Calculated properties

Crystal & Space group & System & Method & Result \\
\hline
Ti$_{2}$ReSSe$_{5}$ & Cm, No. 8 & on the lattice of Mo2ReSSe5 & r²SCAN+D3(BJ) & DOS near E$_{F}$ (about ±0.2 eV) 0.709 states/eV per atom \\
HfNbO4 & P-421m & - & DFT-PBEsol & theoretical band gap E$_{g}$ 0.00 eV \\